DFT-PBEsol gives the band of the bend of OH bonded to Si (mixed with the Si-O stretch of OH bonded to Si; one mode per cell) at the reacting site before the step O-HfCl3* + MeOH → O-HfCl2(OMe)* + HCl (earlier: HfCl4 binds at O-H and loses Cl as HCl) on α-cristobalite SiO2(101) with 4.9 single silanols per nm² (1.6 nm² cell) (remark: such values missed their lab check in r2SCAN+rVV10) a ν̃_harm of 908 1/cm.
DFT-r2SCAN gives a Zn atom (bonded to 4 O; 2.93 Å from the defect) at interstitial H (charge -1; as a hydroxyl; nearest metals In at 2.6 Å, In at 2.6 Å, In at 2.6 Å, Ga at 2.7 Å and Zn at 2.9 Å) in a-InGaZnO (In:Ga:Zn = 5:1:6) (remark: not checked against measurements; a learned potential made the glass; it may ionize in a larger cell; metals trap two of the electrons, and in HSE06 such forms are almost never as stable as charge +1; includes a lasting rearrangement of the glass; without the cell's charged background, about 0.2 eV higher per unit of positive charge; with the core hole its sign may differ) a Zn 1s BE shift (initial state only) vs. mean Zn BE of the defect-free film of 0.31 eV and an initial-state Zn 1s core-level binding energy shift relative to the same atom in the defect-free structure of 0.49 eV.
ωB97M-V/C-PCM//B3LYP-D4 with no outer waters and a literature proton hydration energy gives the deprotonation of [WOCl(OH)2(H2O)2] to [WOCl(OH)3(H2O)]⁻ and H⁺ in aqueous solution (remark: the same calculation in ωB97M-V/SMD missed its lab check) a pKa (25 °C) of 0.3.
DFT-r2SCAN predicts that VAl3 (vanadium trialuminide) [I4/mmm, no. 139] (D0₂₂-type, [010] shear on (001), only the resolved shear stress nonzero) has a strain normal to the shear plane at 21% shear strain of 3.3 %.
RPBE + transition-state theory with a kT/h prefactor gives a dangling-bond center Ga2Al≡As• near the interface between Al2O3 and an As-terminated GaAs(001) substrate (1.0 Å into the GaAs from interface 2, the lower As-terminated (001) face of GaAs against Al2O3, total charge 0, reaction: As-H + H′2 → As-H′ + HH′) (remark: one path at one site in one model; not checked against measurements) a common logarithm of the forward rate coefficient in s⁻¹, with zero-point correction, at 125 °C of -5.4, a common logarithm of the forward rate coefficient in s⁻¹, with zero-point correction, at 400 °C of 2.3, a log10(k_reverse [s⁻¹]) at 125 °C, incl. ZPE of -7.4 and a log10(k_reverse [s⁻¹]) at 400 °C, incl. ZPE of 1.1.
r2SCAN+rVV10//rev-vdW-DF2 gives Ir(C2H4)2Cp adsorbed on Ir(100) (remark: the same calculation in rev-vdW-DF2 missed its lab check on binding energies) a Gibbs adsorption energy within the harmonic approximation at 200 °C and 10 Pa of -0.69 eV, a Gibbs adsorption energy within the harmonic approximation at 300 °C and 10 Pa of -0.42 eV and a Gibbs adsorption energy within the harmonic approximation at 400 °C and 10 Pa of -0.14 eV.
r2SCAN with HSE06 band edges predicts that germanium-site gold (AuGe) in α-quartz germanium oxide (remark: a further charge may be stable) has a lowest charge state that is stable of -3 e.
CCSD(T)//ωB97X-D3(BJ) predicts that the gas-phase protolysis Ta(CH3)3Cl2 + CH3OH → Ta(CH3O)(CH3)3Cl + HCl (remark: the same calculation in ωB97M-V missed its lab check on activation energies; its basis overbinds saddles with such heavy atoms, so the barrier is probably too low) has an activation enthalpy at 298 K relative to the separated reactants on the singlet surface of 16.0 kJ/mol.
G0W0@ωB97X-D3(BJ)//ωB97X-D3(BJ) predicts that gaseous YCl2(NHMe) (name: dichloro(methylamido)yttrium) (remark: not checked against measurements) has a binding energy of occupied level 7, counted from the highest, with levels of like energy grouped of 12.4 eV, a binding energy of occupied level 8, counted from the highest, with levels of like energy grouped of 14.3 eV, a binding energy of occupied level 9, counted from the highest, with levels of like energy grouped of 15.1 eV, a binding energy of occupied level 10, counted from the highest, with levels of like energy grouped of 16.1 eV, a binding energy of occupied level 11, counted from the highest, with levels of like energy grouped of 21.6 eV and a binding energy of occupied level 12, counted from the highest, with levels of like energy grouped of 23.6 eV.
DFT-r2SCAN predicts that an ordered alloy with As on 1 of 16 W sites in W [Im-3m] (neutral W15As cell of symmetry Pm-3m) has a lattice constant a_avg expressed for the parent unit cell of 3.160 Å.
rev-vdW-DF2//r2SCAN+rVV10 gives the etch step CH2F2(g) → CH2F (on 1 Ge) + F (on 1 Ge) (CH2F2 breaking its C-F bond) on bare Ge(111), with adatoms and rest atoms (2×2) (simulation box with 1.66 nm² in-plane area) (remark: not checked against measurements) an activation barrier relative to the adsorbed reactants of 1.19 eV, a barrier height relative to the separated reactants of 0.99 eV, a reverse activation barrier of 2.20 eV and an overall activation energy (maximum energy increase from any state to any subsequent state) of 1.19 eV.
r2SCAN+rVV10 predicts that a surface F atom (bonded to Hf, and to In of the adsorbate; 0.1 Å above the adsorbate-free surface's top heavy atom) beside intact adsorbed InMe3 on fluorinated monoclinic HfO2(-111), with 18.3 F per nm² (coverage 0.76 per nm²) (remark: the surface is metastable, as it has a lower form; partly dissociated, with a bond stretched by over 18%; at best metastable, as a reacted form is lower; a bond of the surface opens) has a bond length d(F-Hf) of 2.00 Å and a F–In(ads) bond length of 2.27 Å.
rev-vdW-DF2 gives Ru(dmpd)2 adsorbed on Ru(10-11) (dmpd: 2,4-dimethylpentadienyl) an adsorption-induced change in zero-point energy of -0.13 eV, a Bader net charge Q_ads of -0.19 e and a Δφ on adsorption at 1.59 nm² per adsorbate of -1.20 eV.
r2SCAN with HSE06 band edges gives Cr on Zr's site in PbZrO3 [Pbam] (remark: a charge may not be stable; a further charge may be stable; this method missed its lab check) a lowest charge state that is stable of -4 e.
DFT-PBEsol gives amorphous W72Si18C10 (a-W72Si18C10) (quenched from the melt) (remark: a learned potential made the glass) a shortest C–C nearest-neighbor distance of 2.67 Å, a shortest C–Si distance of 2.03 Å, a shortest C–W distance of 2.00 Å, a shortest Si–Si nearest-neighbor distance of 2.37 Å, a shortest Si–W distance of 2.36 Å and a shortest W–W nearest-neighbor distance of 2.47 Å.
DFT-r2SCAN gives an O atom (bonded to 2 In and 1 Ga; 2.56 Å from the defect) at an O vacancy holding one H (charge -1; as H on metal; the missing O was bonded to 2 In and 1 Ga; nearest metals Zn at 1.6 Å, Ga at 1.7 Å, In at 2.3 Å, In at 2.5 Å and In at 3.7 Å) in amorphous In-Ga-Zn oxide (In:Ga:Zn = 1:2:1) (remark: such values missed their lab check; a learned potential made the glass; metals trap two of the electrons, and in HSE06 such forms are almost never as stable as charge +1) a ¹⁷O C_Q of 6.42 MHz and a η (EFG) of 0.36.